Calculated properties

| crystal | symmetry | system | theory | remark | result |
|---|---|---|---|---|---|
| NbCo₂ | #227 | Au at the Co position (Au_Co), 1-in-16 replacement | PET-OMat-S (machine-learned potential) | - | substitution energy 0.77 eV |
| La₂Mg₅Cd₃ | #21 | - | PBEsol | - | density of states within about 0.4 eV of the Fermi level 0.724 states/eV per atom |
| KNaF2 | R-3m | (11-20) surface, 3.5 Å film | HSE06@PBE | - | calculated band gap 6.95 eV |
| Pb₂PF | #166 | (112̄0)-oriented surface, film thickness 8.3 Å | r2SCAN | doubtful: it includes the strain energy of another functional's geometry | surface energy 0.38 J/m2 |